First-principles data

With PET-MAD, by classical dynamics, we obtain for RbAg3Al2 [Cmcm, No. 63] (temperature: 1200) a linear thermal expansivity α averaged over 300–1200 K in MD with a foundation potential of 26.5 10⁻⁶/K. With PET-MAD, by classical dynamics, we obtain for La2NiSb2 [P63/mmc] (temperature: 1200) a linear thermal expansivity α averaged over 300–1200 K in MD with a foundation potential of 15.5 10⁻⁶/K. Calculations on Hf3AlN [Cmcm, No. 63] (temperature: 1200) with PET-MAD, by classical dynamics yield a linear thermal expansivity α averaged over 300–1200 K in MD with a foundation potential of 9.3 10⁻⁶/K. With PET-MAD, by classical dynamics, we obtain for SrGa4 [I4/mmm, No. 139] (temperature: 1200) a linear thermal expansivity α averaged over 300–1200 K in MD with a foundation potential of 25.4 10⁻⁶/K. Calculations on La6FeSn2 [Fm-3m, No. 225] (temperature: 1200) with PET-MAD, by classical dynamics yield a linear thermal expansivity α averaged over 300–1200 K in MD with a foundation potential of 15.0 10⁻⁶/K.